Computed values

C3Mo2Nb2 (C2/m) by DFT (r2SCAN) => modulus of elasticity in shear 123 GPa, tensile modulus 313 GPa
In4SnTe4 (I-4) by r²SCAN+rVV10 => modulus of elasticity in shear 15 GPa, tensile modulus 38 GPa
Ca2O16Zr7 (P-1) by DFT (r2SCAN) => modulus of elasticity in shear 88 GPa, tensile modulus 229 GPa
Fe3Co2NiSi2 (P-4m2) by DFT (r2SCAN) => modulus of elasticity in shear 102 GPa, tensile modulus 263 GPa
alpha-tantalum oxyphosphate by r²SCAN+rVV10 => modulus of elasticity in shear 77 GPa, tensile modulus 176 GPa
Pt3AlO6 (P21/m) by DFT (r2SCAN) => modulus of elasticity in shear 41 GPa, tensile modulus 103 GPa
K3O7W2 (I4/mmm) by r²SCAN+rVV10 => modulus of elasticity in shear 62 GPa, tensile modulus 159 GPa
Be3GeN5P (P21) by DFT (r2SCAN) => modulus of elasticity in shear 177 GPa, tensile modulus 418 GPa
K2Te2Zn (Ibam) by DFT (r2SCAN) => modulus of elasticity in shear 9.1 GPa, tensile modulus 23.6 GPa
Fe3Be2Si3 (P4/mmm) by DFT (PBEsol) => modulus of elasticity in shear 162 GPa, tensile modulus 392 GPa
Bi2FeCrO6 (Pc) by r²SCAN+U => modulus of elasticity in shear 70 GPa, tensile modulus 176 GPa
B2BaPt2 (I4/mmm) by DFT (PBEsol) => modulus of elasticity in shear 58 GPa, tensile modulus 147 GPa
samarium orthoferrite (R3c) by r²SCAN+U => modulus of elasticity in shear 77 GPa, tensile modulus 198 GPa
CuHfIr2LiSn2Zr (R3m) by r²SCAN+rVV10 => modulus of elasticity in shear 49 GPa, tensile modulus 134 GPa
AsCHfTa (P63mc) by DFT (r2SCAN) => modulus of elasticity in shear 139 GPa, tensile modulus 340 GPa
Mo6O30ScSm7 (R-3) by r²SCAN+U => modulus of elasticity in shear 64 GPa, tensile modulus 166 GPa